Simulation summary

Q: What does r2SCAN+rVV10//rev-vdW-DF2 give for (CH3)3CN on Si-terminated t-MoSi2(112) (1.65 nm² cell) (remark: not checked against measurements)?
A: The average formation energy per adsorbate at a coverage of 0.6 nm⁻², relative to gas-phase CH4, NH3 and H2 is 2.05 eV, the average formation energy per adsorbate at a coverage of 1.2 nm⁻², relative to gas-phase CH4, NH3 and H2 is 2.08 eV, the average formation energy per adsorbate at a coverage of 1.8 nm⁻², relative to gas-phase CH4, NH3 and H2 is 2.12 eV, the average formation energy per adsorbate at a coverage of 2.4 nm⁻², relative to gas-phase CH4, NH3 and H2 is 2.14 eV, the average formation energy per adsorbate at a coverage of 3.0 nm⁻², relative to gas-phase CH4, NH3 and H2 is 2.36 eV and the average formation energy per adsorbate at a coverage of 3.6 nm⁻², relative to gas-phase CH4, NH3 and H2 is 2.57 eV.

Task: estimate the optB88-vdW//rev-vdW-DF2 result for an adlayer of CHC on Mo/N-terminated β-Mo2N(001) (1.08 nm² cell) (remark: not checked against measurements; the surface itself rearranges; a forced packing, past saturation).
Answer: E_f per adsorbate at 13.0 nm⁻² (average, referenced to CH4(g) and H2(g)) 3.76 eV

Task: estimate the r2SCAN+rVV10//rev-vdW-DF2 result for an adlayer of iPr-amd on Co(0001) (1.33 nm² cell, iPr-amd: N,N'-diisopropylacetamidinate) (remark: not checked against measurements; at best metastable in rev-vdW-DF2; a forced packing, past saturation; its magnetic state may differ from rev-vdW-DF2's; the program warned about an electronic state).
Answer: average formation energy per adsorbate at a coverage of 3.0 nm⁻², relative to gas-phase CH4, NH3 and H2 8.18 eV

Task: estimate the RPBE//rev-vdW-DF2 result for a N(CH3)2 overlayer on the Si-terminated (011) face of IrSi (b < a < c axis setting) (1.57 nm² cell) (remark: not checked against measurements).
Answer: average formation energy per adsorbate at a coverage of 0.6 nm⁻², relative to gas-phase CH4, NH3 and H2 1.71 eV, average formation energy per adsorbate at a coverage of 1.3 nm⁻², relative to gas-phase CH4, NH3 and H2 1.77 eV, average formation energy per adsorbate at a coverage of 1.9 nm⁻², relative to gas-phase CH4, NH3 and H2 1.76 eV, average formation energy per adsorbate at a coverage of 2.5 nm⁻², relative to gas-phase CH4, NH3 and H2 1.79 eV, average formation energy per adsorbate at a coverage of 3.2 nm⁻², relative to gas-phase CH4, NH3 and H2 1.81 eV and average formation energy per adsorbate at a coverage of 3.8 nm⁻², relative to gas-phase CH4, NH3 and H2 1.90 eV

Q: What does RPBE//rev-vdW-DF2 give for an adlayer of atomic C on Ni/Si-terminated NiSi(010) (axes b < a < c) (1.16 nm² cell) (remark: not checked against measurements; the surface itself rearranges)?
A: The E_f per adsorbate at 8.7 nm⁻² (average, referenced to CH4(g) and H2(g)) is 2.65 eV, the E_f per adsorbate at 10.4 nm⁻² (average, referenced to CH4(g) and H2(g)) is 2.73 eV and the E_f per adsorbate at 11.3 nm⁻² (average, referenced to CH4(g) and H2(g)) is 2.83 eV.

Q: What does RPBE//rev-vdW-DF2 give for an adlayer of atomic Cl on Al/Sc-terminated Al3Sc(111) (1.16 nm² cell) (remark: not checked against measurements)?
A: The average formation energy per adsorbed species at 0.9 per square nanometre, relative to Cl2 in the gas phase is -2.23 eV, the average formation energy per adsorbed species at 3.4 per square nanometre, relative to Cl2 in the gas phase is -2.20 eV, the average formation energy per adsorbed species at 5.2 per square nanometre, relative to Cl2 in the gas phase is -2.13 eV, the average formation energy per adsorbed species at 6.9 per square nanometre, relative to Cl2 in the gas phase is -2.06 eV, the average formation energy per adsorbed species at 8.6 per square nanometre, relative to Cl2 in the gas phase is -1.95 eV and the average formation energy per adsorbed species at 10.3 per square nanometre, relative to Cl2 in the gas phase is -1.87 eV.

Task: estimate the rev-vdW-DF2 result for I adlayer on the Al-terminated RuAl(100) surface (1.07 nm² cell) (remark: not checked against measurements).
Answer: average formation energy per adsorbed species at 6.5 per square nanometre, relative to I2 in the gas phase -1.76 eV, average formation energy per adsorbed species at 7.4 per square nanometre, relative to I2 in the gas phase -1.54 eV and average formation energy per adsorbed species at 8.4 per square nanometre, relative to I2 in the gas phase -1.38 eV

Q: What does optB88-vdW//rev-vdW-DF2 give for an adlayer of CH2CHCH2 on the Si-terminated (111) surface of CoSi2 (1.12 nm² cell) (remark: not checked against measurements)?
A: The E_f per adsorbate at 0.9 nm⁻² (average, referenced to CH4(g) and H2(g)) is 2.53 eV, the E_f per adsorbate at 1.8 nm⁻² (average, referenced to CH4(g) and H2(g)) is 2.56 eV, the E_f per adsorbate at 2.7 nm⁻² (average, referenced to CH4(g) and H2(g)) is 2.61 eV and the E_f per adsorbate at 3.6 nm⁻² (average, referenced to CH4(g) and H2(g)) is 2.66 eV.

Task: estimate the optB88-vdW//rev-vdW-DF2 result for an adlayer of CH3O on the Si-terminated (10-12) surface of NbSi2 (1.53 nm² cell) (remark: not checked against measurements; the surface itself rearranges).
Answer: average formation energy per adsorbate at a coverage of 7.8 nm⁻², relative to gas-phase CH4, H2O and H2 -0.16 eV, average formation energy per adsorbate at a coverage of 8.5 nm⁻², relative to gas-phase CH4, H2O and H2 -0.10 eV, average formation energy per adsorbate at a coverage of 9.1 nm⁻², relative to gas-phase CH4, H2O and H2 0.00 eV and average formation energy per adsorbate at a coverage of 11.7 nm⁻², relative to gas-phase CH4, H2O and H2 0.33 eV

Task: estimate the RPBE//rev-vdW-DF2 result for surface-bound CH3C on the (111) facet of nickel (0.85 nm² cell) (remark: not checked against measurements; a forced packing, past saturation).
Answer: E_f per adsorbate at 11.8 nm⁻² (average, referenced to CH4(g) and H2(g)) 3.33 eV and E_f per adsorbate at 13.0 nm⁻² (average, referenced to CH4(g) and H2(g)) 3.95 eV

Task: estimate the r2SCAN+rVV10//rev-vdW-DF2 result for an adlayer of SiH3 on Mo(321) (1.11 nm² cell) (remark: at best metastable in rev-vdW-DF2).
Answer: E_f per adsorbate at 3.6 nm⁻² (average, referenced to SiH4(g) and H2(g)) -2.57 eV, E_f per adsorbate at 4.5 nm⁻² (average, referenced to SiH4(g) and H2(g)) -2.53 eV, E_f per adsorbate at 5.4 nm⁻² (average, referenced to SiH4(g) and H2(g)) -2.43 eV and E_f per adsorbate at 6.3 nm⁻² (average, referenced to SiH4(g) and H2(g)) -2.31 eV

Q: What does RPBE//rev-vdW-DF2 give for an adlayer of C2H5 on Cu(111) (0.9 nm² cell)?
A: The E_f per adsorbate at 1.1 nm⁻² (average, referenced to CH4(g) and H2(g)) is 2.37 eV, the E_f per adsorbate at 2.2 nm⁻² (average, referenced to CH4(g) and H2(g)) is 2.37 eV, the E_f per adsorbate at 3.3 nm⁻² (average, referenced to CH4(g) and H2(g)) is 2.40 eV, the E_f per adsorbate at 4.4 nm⁻² (average, referenced to CH4(g) and H2(g)) is 2.41 eV, the E_f per adsorbate at 5.5 nm⁻² (average, referenced to CH4(g) and H2(g)) is 2.55 eV and the E_f per adsorbate at 6.7 nm⁻² (average, referenced to CH4(g) and H2(g)) is 2.67 eV.

Task: estimate the RPBE//rev-vdW-DF2 result for a layer of adsorbed CHC on N-terminated ε-TaN(10-11) (1.12 nm² cell) (remark: not checked against measurements; at best metastable in rev-vdW-DF2).
Answer: E_f per adsorbate at 8.9 nm⁻² (average, referenced to CH4(g) and H2(g)) 4.07 eV and E_f per adsorbate at 10.7 nm⁻² (average, referenced to CH4(g) and H2(g)) 4.28 eV

Task: estimate the rev-vdW-DF2 result for an adlayer of CH on the Si-terminated (111) surface of NiSi2 (1.15 nm² cell) (remark: not checked against measurements; the surface itself rearranges; may be far too high, as forms that rebuild the surface were set aside).
Answer: E_f per adsorbate at 7.8 nm⁻² (average, referenced to CH4(g) and H2(g)) 1.63 eV

Q: What does optB88-vdW//rev-vdW-DF2 give for an adlayer of acac on Ru(0001) (1.02 nm² cell, acac: acetylacetonate) (remark: not checked against measurements; a forced packing, past saturation)?
A: The average formation energy per adsorbate at a coverage of 5.9 nm⁻², relative to gas-phase CH4, H2O and H2 is 5.16 eV.

Q: What does r2SCAN+rVV10//rev-vdW-DF2 give for C adatom overlayer on Si-terminated WSi2(112) (tetragonal phase) (1.24 nm² cell) (remark: not checked against measurements)?
A: The E_f per adsorbate at 0.8 nm⁻² (average, referenced to CH4(g) and H2(g)) is 2.36 eV.

Q: What does r2SCAN+rVV10//rev-vdW-DF2 give for an adlayer of atomic P on Rh(211) (1.07 nm² cell) (remark: the surface itself rearranges; the slab's lower magnetic state isn't used)?
A: The E_f per adsorbate at 16.9 nm⁻² (average, referenced to PH3(g) and H2(g)) is -1.29 eV.

Task: estimate the r2SCAN+rVV10//rev-vdW-DF2 result for O adlayer on the Al-terminated Al3Ta(110) surface (1.4 nm² cell) (remark: not checked against measurements; the surface itself rearranges; at best metastable in rev-vdW-DF2; may be far too high, as forms that rebuild the surface were set aside).
Answer: average formation energy per adsorbed species at 22.2 per square nanometre, relative to O2 in the gas phase -4.31 eV

Task: estimate the RPBE//rev-vdW-DF2 result for N/RhSi(011) with Si termination (MnP-type, b < a < c setting) (1.58 nm² cell) (remark: not checked against measurements; the surface itself rearranges; at best metastable in rev-vdW-DF2; may be far too high, as forms that rebuild the surface were set aside).
Answer: average formation energy per adsorbed species at 12.6 per square nanometre, relative to N2 in the gas phase 1.07 eV

Task: estimate the rev-vdW-DF2 result for layer of I adatoms on the (111) surface of Ir (1.03 nm² cell).
Answer: average formation energy per adsorbed species at 1.0 per square nanometre, relative to I2 in the gas phase -2.01 eV, average formation energy per adsorbed species at 1.9 per square nanometre, relative to I2 in the gas phase -1.96 eV, average formation energy per adsorbed species at 2.9 per square nanometre, relative to I2 in the gas phase -1.92 eV, average formation energy per adsorbed species at 3.9 per square nanometre, relative to I2 in the gas phase -1.89 eV, average formation energy per adsorbed species at 4.8 per square nanometre, relative to I2 in the gas phase -1.80 eV and average formation energy per adsorbed species at 5.8 per square nanometre, relative to I2 in the gas phase -1.71 eV

Q: What does r2SCAN+rVV10//rev-vdW-DF2 give for an adlayer of NH on Al/Ir-terminated IrAl(110) (1.02 nm² cell) (remark: not checked against measurements; the surface itself rearranges)?
A: The E_f per adsorbate at 9.8 nm⁻² (average, referenced to NH3(g) and H2(g)) is -0.10 eV, the E_f per adsorbate at 11.7 nm⁻² (average, referenced to NH3(g) and H2(g)) is 0.07 eV, the E_f per adsorbate at 12.7 nm⁻² (average, referenced to NH3(g) and H2(g)) is 0.19 eV and the E_f per adsorbate at 13.7 nm⁻² (average, referenced to NH3(g) and H2(g)) is 0.34 eV.

Task: estimate the rev-vdW-DF2 result for an adlayer of SiH3 on the Si-terminated (110) surface of Mo3Si (1.35 nm² cell) (remark: not checked against measurements).
Answer: E_f per adsorbate at 0.7 nm⁻² (average, referenced to SiH4(g) and H2(g)) -1.18 eV, E_f per adsorbate at 3.0 nm⁻² (average, referenced to SiH4(g) and H2(g)) -1.17 eV, E_f per adsorbate at 3.7 nm⁻² (average, referenced to SiH4(g) and H2(g)) -1.00 eV, E_f per adsorbate at 4.4 nm⁻² (average, referenced to SiH4(g) and H2(g)) -0.90 eV and E_f per adsorbate at 5.9 nm⁻² (average, referenced to SiH4(g) and H2(g)) -0.77 eV

Q: What does RPBE//rev-vdW-DF2 give for a SiH3 overlayer on the Si-terminated (011) face of PtSi (b < a < c axis setting) (1.58 nm² cell) (remark: not checked against measurements)?
A: The E_f per adsorbate at 0.6 nm⁻² (average, referenced to SiH4(g) and H2(g)) is -0.59 eV, the E_f per adsorbate at 2.5 nm⁻² (average, referenced to SiH4(g) and H2(g)) is -0.59 eV, the E_f per adsorbate at 3.8 nm⁻² (average, referenced to SiH4(g) and H2(g)) is -0.53 eV, the E_f per adsorbate at 5.1 nm⁻² (average, referenced to SiH4(g) and H2(g)) is -0.47 eV, the E_f per adsorbate at 5.7 nm⁻² (average, referenced to SiH4(g) and H2(g)) is -0.33 eV and the E_f per adsorbate at 6.3 nm⁻² (average, referenced to SiH4(g) and H2(g)) is -0.20 eV.

Q: What does r2SCAN+rVV10//rev-vdW-DF2 give for an adlayer of NH2 on Ru/Si-terminated CsCl-type RuSi(110) (0.97 nm² cell) (remark: not checked against measurements)?
A: The E_f per adsorbate at 14.4 nm⁻² (average, referenced to NH3(g) and H2(g)) is 0.24 eV.